Calculated properties

ωB97M-V/SMD//B3LYP-D4 predicts that Zr–O bond scission in Zr(OH)$_{3}$-OZr(OH)$_{3}$, a molecular model of ZrO$_{2}$, via acidic hydrolysis with H$_{3}$O⁺ in water (1 further explicit water, etchant at 1 mol/L, hydrolysis) (remark: this method missed its lab check; includes the metal's uptake of water; the metal may hold too few waters; with so few waters the separated reactants lie too high, so the etchant seems too reactive; forms with a further bridge, which can be much lower, were left out) has a classical barrier height for Zr–O bond rupture relative to separated reactants of -89.3 kJ/mol and a product complex (PC) electronic energy relative to infinitely separated reactants of -90.2 kJ/mol.
HSE06-D3(BJ)//r2SCAN+rVV10 predicts that the ligand transfer F* + TiCl4 → Cl* + TiFCl3, which hands Cl to a top Sc atom (originally bonded to 5 F) on ScF$_{3}$(100) at its fivefold site (1.62 nm² cell) (remark: not checked against measurements) has an E(most strongly bound state found) − E(separated reactants) of -1.80 eV and a reaction energy from the strongest-bound state located to the separated products of 1.70 eV.
r²SCAN gives an O atom (bonded to 1 In and 2 Ga; to 1 In, 2 Ga and 1 Zn without the defect; 2.46 Å from the defect) at interstitial H (charge -1; as H on metal; nearest metals In at 1.9 Å, Ga at 1.9 Å, Zn at 2.0 Å, Ga at 3.1 Å and Ga at 3.3 Å) in amorphous phase of In-Ga-Zn-O with 1:3:2 cation stoichiometry (remark: not checked against measurements; a learned potential made the glass; usually not the lowest form at this charge; without the cell's charged background, about 0.2 eV higher per unit of positive charge; with the core hole its sign may differ) an initial-state O 1s core-level shift (CLS) from the mean O binding energy in the defect-free film of -0.54 eV and an initial-state O 1s core-level shift (CLS) from the same atom's binding energy in the pristine structure of -0.68 eV.
rev-vdW-DF2//r2SCAN+rVV10 predicts that the reaction O-H* + SnMe4 → O-SnMe3* + CH4 (first ligand exchange) on hydroxylated α-Al$_{2}$O$_{3}$(0001) slab carrying 15.3 bridging OH groups per square nanometre (1.37 nm² cell) (remark: r2SCAN+rVV10 missed its lab check on barriers) has an activation energy from the adsorbed state of 1.78 eV, a barrier height measured from the separated reactants of 1.33 eV, a reverse barrier from the adsorbed products of 2.36 eV and a largest energy rise from any state to any later state along the reaction coordinate, including product desorption of 1.78 eV.
LAK on r2SCAN geometries predicts that an O atom (bonded to 3 Ga at 1.82 to 2.02 Å) in a-InGaO (In:Ga = 1:5) (defect-free, quenched sample 8) (remark: such values missed their lab check; a learned potential made the glass) has a ¹⁷O quadrupole coupling constant (C_Q) of 3.00 MHz.
r²SCAN gives a scandium dopant on a hafnium site neighboring a silicon dopant on a hafnium site in hafnium zirconate [Pc] (polar orthorhombic phase, Hf and Zr in alternate (001) planes, charge -1, atom: Sc with 6 O at 2.06 to 2.23 Å, part of the defect) a QTAIM atomic charge of Sc in the ground state of 2.10 e.
r2SCAN on HSE06 geometries gives a carbon dopant on an oxygen site neighboring a tungsten dopant on a hafnium site in monoclinic hafnium dioxide [P2$_{1}$/c] (charge +1, spin 1/2, on the O site with 4 Hf at a mean 2.20 Å, about C1 symmetry, nucleus: Hf with 6 O at 2.02 to 2.29 Å and 1 C at 2.33 Å, 2.33 Å from the atom with the most spin) (remark: this charge is never the stable one) a net unpaired spin inside the atomic Voronoi polyhedron of 0.016 electrons.
r2SCAN molecular dynamics predicts that the recoil ejection of Ga from the surface of Cl-covered GaN(0001), θ = 0.75 per top Ga atom (kick along the outward normal to the Ga atom, which has 3 Ga-N and 2 Ga-Cl bonds to the surface and lies 2.12 Å below the highest atom, 1.05 nm² cell at 0 K, one trajectory after a recoil of 7.093 eV, the departing fragment being the kicked atoms with any ligands that hung on them, less any that have broken away) (remark: may be off, as the trajectory didn't conserve energy well) has a retarding force on the leaving fragment at 13.47 fs of 4.15 eV/Å, a retarding force on the leaving fragment at 25.66 fs of 5.91 eV/Å, a retarding force on the leaving fragment at 48.11 fs of 2.71 eV/Å, a retarding force on the leaving fragment at 81.8 fs of 0.08 eV/Å, a retarding force on the leaving fragment at 123.9 fs of 1.84 eV/Å and a retarding force on the leaving fragment at 180.04 fs of -0.71 eV/Å.
PBEsol ΔSCF on r2SCAN geometries predicts that an aluminum dopant on a boron site neighboring a carbon dopant on a boron site in hexagonal boron nitride (at the measured lattice, charge +1, atom: C with 3 N at 1.33 to 1.39 Å, part of the defect) (remark: such values missed their lab check) has a C 1s XPS chemical shift vs. C on the N site (q = -1) of 9.36 eV.
r²SCAN gives migration of the hafnium interstitial in cubic boron monoarsenide (path: the lowest for long-range travel, charge 0) (remark: not checked against measurements) a lowest principal component of the activation elastic dipole tensor, transition state minus the orientation average of the ground state (positive if the crystal expands) of -4.1 eV, an intermediate principal component of the activation elastic dipole, saddle point minus orientation-averaged ground state (positive if it expands the crystal) of 2.3 eV and a highest principal value of the activation elastic dipole tensor (saddle point minus orientation-averaged ground state, positive for expansion) of 19.9 eV.
r2SCAN+rVV10 predicts that the band of the antisymmetric Mo-Cl stretch of Cl bonded to Mo (one mode per cell) at the reacting site before the step O-MoCl4* + H2S → O-MoCl3(SH)* + HCl (earlier: MoCl5 binds at O-H and loses Cl as HCl) on α-cristobalite SiO2(101) with 4.9 single silanols per nm² (1.6 nm² cell) (remark: not checked against measurements) has an I$_{IR}$ per cell (E ⊥ surface) of 5.2 km/mol.
HSE06 on r2SCAN+rVV10 geometries gives Mn-doped wurtzite ZnO with Mn on 8.33% of cation sites (stress-free, one quasi-random Zn44Mn4O48 cell, uniform polarization reversal through the layered hexagonal structure) (remark: not checked against measurements; a structure has almost no gap, so the k-mesh may be too coarse) an activation barrier for ferroelectric switching of 121.8 meV per formula unit.
transition-state theory with Eckart tunneling on PW6B95-D3(BJ)//ωB97X-D3(BJ) predicts that the gas-phase reaction MoH2Cp2 + Si(OH)(NH2)3 → MoH2(OSi(NH2)3)Cp + CpH (second reactant: a molecular model of a silanol on nitride; surface modeled: silicon nitride) (remark: not checked against measurements; another of the model's groups binds in the highest saddle, which may lie too low; part of the path wasn't followed, so the barrier may be higher) has a log10 k at 100 °C (high-pressure limit, k in cm³ molecule⁻¹ s⁻¹) of -37.4, a log10 k at 200 °C (high-pressure limit, k in cm³ molecule⁻¹ s⁻¹) of -32.9, a log10 k at 300 °C (high-pressure limit, k in cm³ molecule⁻¹ s⁻¹) of -30.0 and a log10 k at 400 °C (high-pressure limit, k in cm³ molecule⁻¹ s⁻¹) of -27.9.
r²SCAN gives a Zn atom (bonded to 4 O; 3.41 Å from the defect) at interstitial H (charge +1; as a hydroxyl; nearest metals Ga at 2.4 Å, Ga at 2.5 Å, Zn at 2.8 Å, Zn at 2.8 Å and Ga at 3.0 Å) in amorphous Ga-Zn oxide (Ga:Zn = 1:1) (remark: such values missed their lab check; a learned potential made the glass) a ⁶⁷Zn quadrupolar coupling constant C_Q of 17.3 MHz and an EFG asymmetry parameter η of 0.51.
HSE06 on r2SCAN geometries gives an In atom (bonded to 5 O; to 6 O without the defect; 2.73 Å from the defect) at interstitial H (charge +1; as a hydroxyl; nearest metals In at 2.6 Å, In at 2.7 Å, In at 2.8 Å, In at 2.9 Å and In at 3.0 Å) in amorphous In-Zn oxide (In:Zn = 5:1) (remark: such values missed their lab check, which had only other elements; a learned potential made the glass) a ¹¹⁵In NMR quadrupolar coupling parameter C_Q of -175 MHz.
r2SCAN+rVV10 predicts that polar orthorhombic (Pca21) Hf0.5Zr0.5O2 with Mg on 3.12% of the cation sites, compensating vacancies on 1.56% of the O sites and uncompensated vacancies on 1.56% of the O sites (stress-free, one quasi-random Zr16Hf15MgO62 cell) has an ECN(Mg) of 5.6, an average bond length of Mg of 2.121 Å, an ECN(Hf) of 6.7, an average bond length of Hf of 2.126 Å, an ECN(Zr) of 6.4 and an average bond length of Zr of 2.142 Å.
binary-encounter-Bethe (BEB) theory on G0W0 levels//ωB97X-D3(BJ) predicts that gaseous SiS2 (name: silicon disulfide) (remark: this method missed its lab check) has a σ$_{max}$ (total electron-impact ionization) of 10.8 Å².
r2SCAN+rVV10 gives an isolated slab with 6 metal-atom layers built from bulk P21/c ZrO$_{2}$ in the (001) orientation (2×1 cell, bare, doped with 1 Sn for Zr per 54 Å² cell, dopants in the second cation layer) (remark: not checked against measurements) a layer-resolved mean bond-vector change on doping, cation layer 1 from the dopant side of 0.16 Å, a layer-resolved mean bond-vector change on doping, cation layer 2 from the dopant side of 0.16 Å, a layer-resolved mean bond-vector change on doping, cation layer 3 from the dopant side of 0.05 Å, a layer-resolved mean bond-vector change on doping, cation layer 4 from the dopant side of 0.02 Å, a layer-resolved mean bond-vector change on doping, cation layer 5 from the dopant side of 0.01 Å and a layer-resolved mean bond-vector change on doping, cation layer 6 from the dopant side of 0.00 Å.
ωB97M-V/C-PCM//B3LYP-D4 predicts that the reaction of SiH$_{3}$–GeH$_{3}$ (model compound for SiGe) with HF and the H$_{3}$O⁺ ion that cleaves the Si–Ge linkage in water (3 further explicit waters, etchant at 1 mol/L, its parts already together, direct path with no adduct) (remark: this method missed its lab check; the change with temperature is unreliable; ωB97M-V's barriers for Ge and SiGe are far above those from measured etch rates) has a log10 k (Eyring, per bond, k in s⁻¹, 80 °C, 1 M preassociated etchant) of -9.4.
DD-PBE0 on HSE06 geometries predicts that a germanium dopant on a zirconium site neighboring a silicon dopant on a zirconium site in m-zirconium oxide (charge +1, spin 1/2, about C1 symmetry, nucleus: Zr with 7 O at 2.04 to 2.27 Å, 2.25 Å from the atom with the most spin) (remark: the sign means little, as η is near 1) has a ⁹¹Zr quadrupole coupling constant C$_{Q}$ of 19.7 MHz.
RPBE//rev-vdW-DF2 gives CH$_{2}$CC adsorbed on the Si/Ti termination of Ti$_{5}$Si$_{3}$(0001) (remark: the same calculation in rev-vdW-DF2 missed its lab check; the program warned about an electronic state) a formation energy w.r.t. CH$_{4}$(g) + H$_{2}$(g) of 3.62 eV.
r2SCAN molecular dynamics predicts that the recoil ejection of MoF from the surface of F-substituted monolayer MoS$_{2}$ (8.6 F per nm² on S sites) (kick along the outward normal to the group MoF as a whole with ligands that it shared with its neighbours, which has 3 Mo-S, 2 Mo-F and 2 F-Mo bonds to the surface and whose Mo lies 1.90 Å below the highest atom, 1.40 nm² cell at 0 K, one trajectory after a recoil of 10.65 eV) has a potential energy change at 14.28 fs of 2.94 eV, a potential energy change at 31.21 fs of 4.75 eV, a potential energy change at 50.66 fs of 5.73 eV, a potential energy change at 69.76 fs of 6.03 eV, a potential energy change at 89.37 fs of 5.99 eV and a potential energy change at 112.15 fs of 6.41 eV.
HSE06 (relaxed in HSE06) gives the chlorine-on-oxygen substitutional defect in amorphous indium-gallium-zinc oxide (In:Ga:Zn molar ratio of 3:1:1) (at an O site originally bonded to In at 2.06 Å, In at 2.06 Å, In at 2.17 Å) (remark: a learned potential made the glass; not checked against measurements; one site in one model; one of its charges may have a lower form; includes a lasting rearrangement of the glass) an E$_{CBM}$ - E(+/-) of -0.66 eV.
optB88-vdW on rev-vdW-DF2 geometries gives an ordered monolayer of the thiol C8H18S (R-SH → RS* + ½ H2, R = octyl) on bare CoSi2(111), ending in a Si-Co-Si trilayer (4.1 molecules per nm², 2 per cell) (remark: this kind of calculation missed its lab check; such changes were mostly too negative; noisy by about 0.05 eV) an overlayer-induced change in work function ΔW of -1.75 eV.
r2SCAN+rVV10 gives an unsupported (101) nanosheet comprising 6 cationic layers of t-Hf$_{0.5}$Zr$_{0.5}$O$_{2}$ (P42/nmc) (indexed on a 3.6 × 3.6 × 5.2 Å cell, Hf and Zr in alternate planes, bare, doped with 2 In for Hf and 1 O vacancy per 45 Å² cell, dopants in the middle layers) (remark: not checked against measurements; the doped film is only metastable) a site-averaged indium effective coordination number of 6.15, an average In bond length of 2.216 Å, an average Bader charge of In of 2.01 e, a min. In–In pair distance of 3.61 Å, a minimum In–oxygen vacancy separation of 4.15 Å and a mean change in the vectors of bonds distant from the dopant sites of 0.13 Å.
r2SCAN with HSE06 band edges predicts that interstitial Mn in cubic Y2O3 [Ia-3] (remark: a lower state may be missing; a charge may not be stable; the carriers may be the host's own) has a minimum stable charge state of -2 e.
HISS predicts that As on Se's site in zinc-blende ZnSe [F-43m] (net spin 1 μB at charge 0 and 0 μB at charge -1) (remark: such values missed their lab check) has an E$_{em}$ for electron capture at q = 0 (vertical, if radiative) of 1.50 eV, an E$_{abs}$ for electron photoemission to the conduction band from q = -1 (vertical) of 2.51 eV, a vertical transition energy for radiative hole capture, initial charge state -1 of 0.35 eV and a vertical photoionisation energy for hole release from charge state 0 of 1.37 eV.
LAK on r2SCAN geometries gives an O atom (bonded to 1 In and 2 Ga at 1.81 to 2.14 Å) in a-InGaO (In:Ga = 1:1) (defect-free, quenched sample 6) (remark: such values missed their lab check; a learned potential made the glass; the sign means little, as η is near 1) a ¹⁷O quadrupole coupling constant (C_Q) of -4.23 MHz.
HSE gives a cobalt dopant on a silicon site in sinoite (disilicon dinitride oxide) (charge -2, spin 3/2, about C1 symmetry, nucleus: N with 2 Si at 1.65 Å and 1 Co at 1.96 Å, 1.96 Å from the atom with the most spin, the higher in isotropic coupling's size of 2 such) a ¹⁴N HFC principal value A$_{ii}$ (lowest in magnitude) of 3.97 MHz, a principal component of A(¹⁴N) with the second-largest magnitude of 4.51 MHz, a principal ¹⁴N hyperfine coupling constant of largest magnitude of 6.75 MHz and a core-polarization correction to the ¹⁴N Fermi-contact hyperfine coupling of -0.63 MHz.
PBEsol ΔSCF on r2SCAN+rVV10 geometries predicts that a surface Si atom (bonded to 3 Si, and to C of the adsorbate; 2.0 Å below the adsorbate-free surface's top heavy atom) beside reacted AlMe3 (split into C2H6AlBr (with Br from the slab, with no bond to the surface) and CH3 (on Si)) on Si(100)-(2×1), with one Br on each dimer atom (coverage 0.85 per nm²) (remark: its lab check passed, but had no case like this; other products may be lower) has a Si 2p3/2 core-level binding energy (CLBE, from the surface's pre-adsorption vacuum level, aligned to one measured peak) of 104.91 eV and a Si 2p3/2 core-level shift with respect to the substrate line of 0.16 eV.
HSE predicts that amorphous indium hafnium oxide (In:Hf = 5:1 in atomic ratio) with interstitial hydrogen (remark: a learned potential made the glass; not checked against measurements; in r2SCAN it would probably ionise first at some sites) has a standard deviation of the easiest single hop's barrier height over sites, for H hopping from metal to metal in charge state -1 of 0.36 eV.
r²SCAN gives Ta substituting for Ni at the Σ5 (310)[001] symmetric tilt grain boundary in NiAl with the CsCl structure (one solute atom per 0.78 nm²) (remark: not checked against measurements; the host has moments that may be an artifact) a segregation energy at the free surface without solute redistribution after cleavage, zero at a substitutional site in bulk NiAl (negative = segregates) of -0.77 eV.